Simulation summary

When AsN9 (P2_1/c, No. 14) is calculated with r²SCAN, the rigidity modulus is 6 GPa and the Young modulus is 14 GPa.

We ran r2SCAN+rVV10 on Zr3Y4O12 (P-1, No. 2) and found that its rigidity modulus is 81 GPa and its Young modulus is 211 GPa.

As measured, TiC (Fm-3m) has a shear modulus of 186 GPa (single crystal, 298 K, carbon-deficient, C/Ti 0.91) and a Young's modulus of 462 GPa (5% porosity). We ran r²SCAN on rock-salt titanium carbide and found that its rigidity modulus is 193 GPa and its Young modulus is 466 GPa.

When SnCa3Te4 (P4/mmm, No. 123) is calculated with r2SCAN+rVV10, the rigidity modulus is 27 GPa and the Young modulus is 67 GPa.

When Pd4SrAs2 (P4_2/mnm, No. 136) is calculated with r²SCAN, the rigidity modulus is 43 GPa and the Young modulus is 114 GPa.

We ran r²SCAN on AlY (Cmcm, No. 63) and found that its rigidity modulus is 37 GPa and its Young modulus is 93 GPa.

We ran r²SCAN on CrGaO3 (C2/m, No. 12) and found that its rigidity modulus is 81 GPa and its Young modulus is 212 GPa.

When hexagonal potassium bismuthide (P6_3/mmc, No. 194) is calculated with r2SCAN+rVV10, the rigidity modulus is 7 GPa and the Young modulus is 18 GPa.

We ran r²SCAN on AlCu4Pr (Cmmm, No. 65) and found that its rigidity modulus is 48 GPa and its Young modulus is 126 GPa.

We ran r2SCAN+rVV10 on NiSc2S (Cmcm, No. 63) and found that its rigidity modulus is 49 GPa and its Young modulus is 128 GPa.

We ran r²SCAN on SnCd6O8 (Fm-3m, No. 225) and found that its rigidity modulus is 50 GPa and its Young modulus is 134 GPa.

Experimentally, Y2Si2O7 (P21/c) has a shear modulus of 61 GPa (γ, ceramic) and a Young's modulus of 155 GPa (γ, ceramic). We ran r²SCAN on γ-yttrium disilicate and found that its rigidity modulus is 66 GPa and its Young modulus is 172 GPa.